MnCoGa (P3m1, trigonal) was studied in r2SCAN, quasi-harmonic to first order, where its mean linear thermal expansion at 300 K by r2SCAN equals 14.62 10⁻⁶/K, its mean linear thermal expansion from 300 to 1000 K by r2SCAN equals 15.6 10⁻⁶/K, its mean Grüneisen parameter at 300 K by r2SCAN equals 1.77 and its thermal pressure coefficient at 300 K by r2SCAN equals 5.54 MPa/K.
Within r2SCAN, quasi-harmonic to first order, VFeSi2 (P21) is found to have a mean linear thermal expansion at 300 K by r2SCAN of 9.7 10⁻⁶/K, a mean linear thermal expansion from 300 to 1000 K by r2SCAN of 10.76 10⁻⁶/K, a mean Grüneisen parameter at 300 K by r2SCAN of 1.57 and a thermal pressure coefficient at 300 K by r2SCAN of 4.64 MPa/K.
Within r2SCAN, quasi-harmonic to first order, ZnScGaO$_{4}$ (P4$_{1}$22, tetragonal) is found to have a mean linear thermal expansion at 300 K by r2SCAN of 6.9 10⁻⁶/K, a mean linear thermal expansion from 300 to 1000 K by r2SCAN of 8.4 10⁻⁶/K, a mean Grüneisen parameter at 300 K by r2SCAN of 1.261 and a thermal pressure coefficient at 300 K by r2SCAN of 3.61 MPa/K.
SrGd$_{2}$O$_{4}$ (Pnma, orthorhombic) was studied in r2SCAN, quasi-harmonic to first order, where its mean linear thermal expansion at 300 K by r2SCAN equals 11.3 10⁻⁶/K, its mean linear thermal expansion from 300 to 1000 K by r2SCAN equals 12.33 10⁻⁶/K, its mean Grüneisen parameter at 300 K by r2SCAN equals 1.48 and its thermal pressure coefficient at 300 K by r2SCAN equals 3.46 MPa/K.
LaMg2P2 (P-3m1) was studied in r2SCAN, quasi-harmonic to first order, where its mean linear thermal expansion at 300 K by r2SCAN equals 11.2 10⁻⁶/K, its mean linear thermal expansion from 300 to 1000 K by r2SCAN equals 12.2 10⁻⁶/K, its mean Grüneisen parameter at 300 K by r2SCAN equals 1.43 and its thermal pressure coefficient at 300 K by r2SCAN equals 2.41 MPa/K.
Sc$_{2}$InAl$_{2}$ (P4/mbm, tetragonal) was studied in r2SCAN, quasi-harmonic to first order, where its mean linear thermal expansion at 300 K by r2SCAN equals 14.6 10⁻⁶/K, its mean linear thermal expansion from 300 to 1000 K by r2SCAN equals 15.6 10⁻⁶/K, its mean Grüneisen parameter at 300 K by r2SCAN equals 1.718 and its thermal pressure coefficient at 300 K by r2SCAN equals 3.24 MPa/K.
WC-type vanadium mononitride was studied in r2SCAN, quasi-harmonic to first order, where its mean linear thermal expansion at 300 K by r2SCAN equals 4.8 10⁻⁶/K, its mean linear thermal expansion from 300 to 1000 K by r2SCAN equals 6.51 10⁻⁶/K, its mean Grüneisen parameter at 300 K by r2SCAN equals 1.54 and its thermal pressure coefficient at 300 K by r2SCAN equals 4.95 MPa/K. In the lab, VN (Fm-3m) shows a linear thermal expansion coefficient of 8.1 10⁻⁶/K (294 to 1366 K, approximate).
Within r2SCAN, quasi-harmonic to first order, BeAl2O4 (Pnma) is found to have a mean linear thermal expansion at 300 K by r2SCAN of 5.7 10⁻⁶/K, a mean linear thermal expansion from 300 to 1000 K by r2SCAN of 8.0 10⁻⁶/K, a mean Grüneisen parameter at 300 K by r2SCAN of 1.29 and a thermal pressure coefficient at 300 K by r2SCAN of 3.90 MPa/K. Measurements on it find a linear thermal expansion coefficient of 6 10⁻⁶/K (chrysoberyl, principal axis 1) and a Grüneisen parameter of 1.272 (olivine, 298 K, ultrasonic pulse).
Within r2SCAN, quasi-harmonic to first order, MAX-phase V$_{2}$GaC is found to have a mean linear thermal expansion at 300 K by r2SCAN of 7.5 10⁻⁶/K, a mean linear thermal expansion from 300 to 1000 K by r2SCAN of 8.66 10⁻⁶/K, a mean Grüneisen parameter at 300 K by r2SCAN of 1.47 and a thermal pressure coefficient at 300 K by r2SCAN of 4.11 MPa/K.
Within r2SCAN, quasi-harmonic to first order, Cu$_{2}$ZnSnSe$_{2}$S$_{2}$ (C2, monoclinic) is found to have a mean linear thermal expansion at 300 K by r2SCAN of 9.8 10⁻⁶/K, a mean linear thermal expansion from 300 to 1000 K by r2SCAN of 10.5 10⁻⁶/K, a mean Grüneisen parameter at 300 K by r2SCAN of 1.12 and a thermal pressure coefficient at 300 K by r2SCAN of 2.01 MPa/K.
D023-ZrGa$_{3}$ was studied in r2SCAN, quasi-harmonic to first order, where its mean linear thermal expansion at 300 K by r2SCAN equals 13.6 10⁻⁶/K, its mean linear thermal expansion from 300 to 1000 K by r2SCAN equals 14.2 10⁻⁶/K, its mean Grüneisen parameter at 300 K by r2SCAN equals 1.85 and its thermal pressure coefficient at 300 K by r2SCAN equals 4.30 MPa/K.
Within r2SCAN, quasi-harmonic to first order, BiSc$_{3}$Te$_{2}$ (R$\bar{3}$m, rhombohedral) is found to have a mean linear thermal expansion at 300 K by r2SCAN of 12.5 10⁻⁶/K, a mean linear thermal expansion from 300 to 1000 K by r2SCAN of 13.1 10⁻⁶/K, a mean Grüneisen parameter at 300 K by r2SCAN of 1.571 and a thermal pressure coefficient at 300 K by r2SCAN of 2.41 MPa/K.
Ga$_{6}$MoO$_{12}$ (R$\bar{3}$, rhombohedral) was studied in r2SCAN, quasi-harmonic to first order, where its mean linear thermal expansion at 300 K by r2SCAN equals 10.4 10⁻⁶/K, its mean linear thermal expansion from 300 to 1000 K by r2SCAN equals 11.9 10⁻⁶/K, its mean Grüneisen parameter at 300 K by r2SCAN equals 2.16 and its thermal pressure coefficient at 300 K by r2SCAN equals 6.77 MPa/K.
Within r2SCAN, quasi-harmonic to first order, Fe$_{3}$Co$_{4}$Al (Im$\bar{3}$m, cubic) is found to have a mean linear thermal expansion at 300 K by r2SCAN of 8.4 10⁻⁶/K, a mean linear thermal expansion from 300 to 1000 K by r2SCAN of 9.1 10⁻⁶/K, a mean Grüneisen parameter at 300 K by r2SCAN of 1.53 and a thermal pressure coefficient at 300 K by r2SCAN of 4.94 MPa/K.
Within r2SCAN, quasi-harmonic to first order, Gd2CCl (P63/mmc) is found to have a mean linear thermal expansion at 300 K by r2SCAN of 13.4 10⁻⁶/K, a mean linear thermal expansion from 300 to 1000 K by r2SCAN of 14.1 10⁻⁶/K, a mean Grüneisen parameter at 300 K by r2SCAN of 1.54 and a thermal pressure coefficient at 300 K by r2SCAN of 2.89 MPa/K.
ScHf$_{2}$N$_{3}$ (Immm, orthorhombic) was studied in r2SCAN, quasi-harmonic to first order, where its mean linear thermal expansion at 300 K by r2SCAN equals 6.5 10⁻⁶/K, its mean linear thermal expansion from 300 to 1000 K by r2SCAN equals 7.69 10⁻⁶/K, its mean Grüneisen parameter at 300 K by r2SCAN equals 1.74 and its thermal pressure coefficient at 300 K by r2SCAN equals 4.91 MPa/K.